crystal & space group & method & electron mass (along b) [m_e] & electron mass (at 5° from a) [m_e] & electron mass (at 5° from the normal to the ab plane) [m_e] \\
\hline
Rb2Si2S5 & C2/c & r2SCAN+rVV10 & 0.86 & 0.96 & 4.7 \\